DFT results

- rutile germania (P4_2/mnm), ion: H, by: interstitial, directions: 1: r²SCAN (on a learned potential's structures, which DFT didn't relax again where its forces were small, with any size correction from that potential's own relaxations) hydrogen interstitial migration energy along the most favorable pathway 0.713 eV